Simulation summary

rhombohedral YMn₃(BO₃)₄ (R3, No. 146), T/K = 300 by r2SCAN+U → phonon thermal conductivity along the a axis 3.7 W/(m K), lattice thermal conductivity along the b axis 3.7 W/(m K), LTC along the c-axis 4.0 W/(m K)